{"formula": "bare (110) face of tungsten", "case": "H2O adsorbed on a full inhibitor layer of methanesulfonic acid (bound by MeSO3H → CH3SO3* + ½ H2; 6.1 per nm²), supercell area of 1.48 nm²", "xc": "optB88-vdW//r2SCAN+rVV10", "remark": "r2SCAN+rVV10 missed its lab check on layers' densities and losses; includes a rearrangement of the surface", "energy change on adsorption of the intact molecule (negative if bound) [eV]": -1.40}
{"formula": "amorphous SiO2 with 4.1 OH per nm²", "case": "trichloro(cyclopentadienyl)hafnium adsorbed on a full inhibitor layer of acetic acid (bound by AcOH + OH* → C2H3O2* + H2O; 3.4 per nm²), less one molecule per cell,, 1.45 nm² cell", "xc": "rev-vdW-DF2//r2SCAN+rVV10", "remark": "not checked against measurements; one patch of a glass that a learned potential made; the slab has a lower form", "energy change on adsorption of the intact molecule (negative if bound) [eV]": -0.78}
{"formula": "bare (111) face of copper", "case": "triethylaluminium adsorbed, supercell area of 0.88 nm²", "xc": "r2SCAN+rVV10", "remark": "crowded by its periodic images", "energy change on adsorption of the intact molecule (negative if bound) [eV]": -1.45}
{"formula": "amorphous Si3N4 with 4.3 NH2 and 4.3 NH per nm²", "case": "bis(cyclopentadienyl)dimethylhafnium adsorbed on a full inhibitor layer of acetic acid (bound by AcOH + NH2* → C2H3O2* + NH3; 4.3 per nm²), 1.16 nm² cell", "xc": "ωB97M-V//r2SCAN+rVV10", "remark": "not checked against measurements; one patch of a glass that a learned potential made; the slab has a lower form", "energy change on adsorption of the intact molecule (negative if bound) [eV]": -1.00}
{"formula": "amorphous WO3 with 4.1 OH per nm² (a model of tungsten's native oxide)", "case": "H2 adsorbed on a full inhibitor layer of (dimethylamino)trimethylsilane (bound by SiMe3(NMe2) + H* → SiC3H9* + C2H7N; 2.7 per nm²), 1.46 nm² cell", "xc": "rev-vdW-DF2//r2SCAN+rVV10", "remark": "r2SCAN+rVV10 missed its lab check on layers' densities and losses; one patch of a glass that a learned potential made", "energy change on adsorption of the intact molecule (negative if bound) [eV]": -0.08}
{"formula": "pristine TiN(100)", "case": "HfCl4 adsorbed on a full inhibitor layer of butanal (bound by butanal → C4H7O* + ½ H2; 5.6 per nm²), less one molecule per cell,, supercell area of 1.78 nm²", "xc": "rev-vdW-DF2//r2SCAN+rVV10", "remark": "not checked against measurements; it binds more strongly between the inhibitors", "energy change on adsorption of the intact molecule (negative if bound) [eV]": -0.26}
{"formula": "OH-covered Cu₂O(100) (5.6 bridging OH per nm²), a model for native Cu oxide", "case": "acetylacetone (enol) adsorbed, supercell area of 1.43 nm²", "xc": "optB88-vdW//r2SCAN+rVV10", "remark": "not checked against measurements", "energy change on adsorption of the intact molecule (negative if bound) [eV]": -0.92}
{"formula": "bare (110) face of molybdenum", "case": "MoOF4 adsorbed on a full inhibitor layer of (dimethylamino)trimethylsilane (bound by SiMe3(NMe2) → SiC5H14N* + ½ H2; 2.0 per nm²), supercell area of 1.54 nm²", "xc": "r2SCAN+rVV10", "remark": "not checked against measurements; the inhibitors move aside, over an unknown barrier", "energy change on adsorption of the intact molecule (negative if bound) [eV]": -3.78}
{"formula": "bare Ru(0001)", "case": "RuO4 adsorbed on a full inhibitor layer of methanethiol (bound by MeSH → CH3S* + ½ H2; 6.3 per nm²), 1.57 nm² cell", "xc": "optB88-vdW//r2SCAN+rVV10", "remark": "not checked against measurements; the adsorbed precursor is ionized, so this holds only at about one per cell", "energy change on adsorption of the intact molecule (negative if bound) [eV]": -1.32}
{"formula": "AlN(0001) surface terminated by NH₂ on three quarters of the top Al and by NH₃ on the remaining quarter", "case": "butanal adsorbed, supercell area of 1.00 nm²", "xc": "ωB97M-V//r2SCAN+rVV10", "remark": "not checked against measurements; a lower, reacted state exists; the polar slab has an unscreened field", "energy change on adsorption of the intact molecule (negative if bound) [eV]": -0.55}
{"formula": "OH/4H-SiC(0001) (one OH on every first-layer Si)", "case": "(dimethylamino)trimethylsilane adsorbed, supercell area of 0.98 nm²", "xc": "r2SCAN+rVV10", "remark": "not checked against measurements; on the hexagonally stacked one of this polytype's two terraces", "energy change on adsorption of the intact molecule (negative if bound) [eV]": -0.64}
{"formula": "hydroxylated monoclinic ZrO₂(-111) with 4.5 bridging OH nm⁻²", "case": "HfCl4 adsorbed on a full inhibitor layer of butanal (bound by butanal + H* → C4H9O*; 3.0 per nm²), less one molecule per cell,, supercell area of 1.33 nm²", "xc": "HSE06-D3(BJ)//r2SCAN+rVV10", "remark": "not checked against measurements; includes a rearrangement of the surface", "energy change on adsorption of the intact molecule (negative if bound) [eV]": -3.34}
{"formula": "OH-terminated amorphous HfO₂ (6.7 OH nm⁻²)", "case": "tetrakis(dimethylamido)hafnium adsorbed on a full inhibitor layer of butanethiol (bound by BuSH + OH* → C4H9S* + H2O; 3.3 per nm²), less one molecule per cell,, supercell area of 1.19 nm²", "xc": "r2SCAN+rVV10", "remark": "not checked against measurements; one patch of a glass that a learned potential made", "energy change on adsorption of the intact molecule (negative if bound) [eV]": -0.97}
{"formula": "OH-terminated amorphous Al₂O₃ (7.2 OH nm⁻²)", "case": "Mo(CO)6 adsorbed on a full inhibitor layer of 1,2,4-triazole (bound by triazole + OH* → C2H2N3* + H2O; 2.7 per nm²), less one molecule per cell,, supercell area of 1.11 nm²", "xc": "optB88-vdW//r2SCAN+rVV10", "remark": "not checked against measurements; one patch of a glass that a learned potential made; the slab has a lower form", "energy change on adsorption of the intact molecule (negative if bound) [eV]": -0.76}
{"formula": "Si(100)-(2×1), with one H on each dimer atom", "case": "(1-ethyl-1,4-cyclohexadiene)(ethylbenzene)ruthenium adsorbed, 1.18 nm² cell", "xc": "HSE06-D3(BJ)//r2SCAN+rVV10", "remark": "not checked against measurements", "energy change on adsorption of the intact molecule (negative if bound) [eV]": -0.78}